DFT results

Within rev-vdW-DF2, MoF5* + H* → MoF4* + HF* on Si-terminated tetragonal MoSi2(112) (remark: this method missed its lab check; only an estimate, as no saddle converged; further bonds break past the saddle) is found to have an activation barrier from the separately adsorbed reactants of 1.60 eV.

Within optB88-vdW//rev-vdW-DF2, the CH3CH2OH + Br → CH3CH2O + HBr reaction with all species adsorbed on W(110) (remark: the same calculation in rev-vdW-DF2 missed its lab check) is found to have an activation barrier from the separately adsorbed reactants of 1.24 eV.

Within RPBE//rev-vdW-DF2, the CH2CCH + O → CH2CC + OH reaction with all species adsorbed on Mo(111) is found to have an activation barrier from the separately adsorbed reactants of 1.20 eV.

Within RPBE//rev-vdW-DF2, the reaction Co(Cp)* + H* → Co* + CpH* on Si-terminated CoSi2(111) (remark: the saddle is only one stage's, and another may be higher; DFT didn't follow the whole path) is found to have an activation barrier from the separately adsorbed reactants of 1.97 eV.